| Crystal | System | Method | Remark | Result |
|---|---|---|---|---|
| BCl3 adsorbed on α-cristobalite SiO2(101) with 4.9 F per nm² | coverage 0.61 per nm², intact | r2SCAN+rVV10 | - | shortest nonbonded distance from adsorbate B to surface F 2.94 Å; largest change in B-Cl bond length on adsorption 0.010 Å |
| the gas-phase dissociation LaHCl2⁺ → LaCl2⁺ + H | - | ωB97M-V//ωB97X-D3(BJ) | not checked against measurements | dissociation energy at 0 K 0.05 eV |